formula & case & method & remark & result \\
\hline
an isolated pair of neutral Mn and Sb atoms & lowest electronic state found, positive if the Sb end is positive & scalar-relativistic r²SCAN & - & dipole at 0.3 Å internuclear separation 2.00 D; dipole at 0.35 Å internuclear separation 2.04 D; dipole at 0.4 Å internuclear separation 0.97 D; dipole at 0.45 Å internuclear separation -0.87 D; dipole at 0.5 Å internuclear separation -0.84 D; dipole at 0.6 Å internuclear separation -0.62 D \\
OH-terminated amorphous SiO$_2$ (4.1 OH nm⁻²) & etch step (*O)2SiCl2 + HF(g) → (*O)SiCl2F + *OH (HF breaking the Si-O back bond; once the site has reacted with 1 HCl), central Si with r(Si–O) = 1.60, 1.61 Å and r(Si–Cl) = 2.02, 2.04 Å before reaction, scissile bond 1.61 Å, A$_{cell}$ = 1.45 nm² & HSE06-D3(BJ)//r²SCAN+rVV10 & not checked against measurements; one patch of a glass that a learned potential made; one site of one small amorphous model; the surface is metastable, as it has a lower form & adsorption energy E$_{ads}$ before reaction (negative = exothermic) -0.63 eV; relative energy of the product (separated reactants = 0) -0.61 eV \\